Simulation summary

| Formula | Symmetry | Case | Method | Remark | Formation energy [eV/atom] |
|---|---|---|---|---|---|
| hexagonal Be1 K1 P1 | No. 194 | - | optPBE-vdW | - | -0.54 |
| monoclinic La1 Si4 Y3 | No. 8 | Cm-type order, 39% pairs of dissimilar atoms | HSE | doubtful: it includes the strain energy of another functional's geometry | -0.87 |
| tetragonal Co8 Ta2 Ti1 W1 | No. 115 | - | AM05 | doubtful: it includes the strain energy of another functional's geometry | -0.18 |
| rhombohedral As1 In1 K1 Li1 | No. 160 | - | RPA@r²SCAN | - | -0.47 |
| hexagonal Fe1 Mg5 Y3 | No. 189 | - | HSE | not the ground state | 0.01 |
| orthorhombic Co1 Rh1 Si1 Sn1 Sr1 | No. 44 | - | DFT-LDA | - | -0.60 |
| tetragonal Br2 Cd1 Cl2 K2 | No. 139 | - | r²SCAN | - | -1.77 |
| cubic Co2 Mg1 Ta1 | No. 225 | - | HSE | doubtful: it includes the strain energy of another functional's geometry | -0.10 |
| monoclinic Pt5 Ti3 | No. 10 | - | SevenNet-0 (machine-learned potential) | doubtful: it relaxed to a cell whose proportions differ from the given one's by over 8% | -0.96 |
| tetragonal Hf2 Ru1 Ta1 | No. 123 | - | RPA@PBEsol | doubtful: it includes the strain energy of another functional's geometry | -0.31 |
| rhombohedral Au1 Cu2 Ga1 Sc4 | No. 166 | - | r²SCAN+SOC | - | -0.57 |
| Li5Ge | R32 | - | WC | doubtful: it includes the strain energy of another functional's geometry | -0.21 |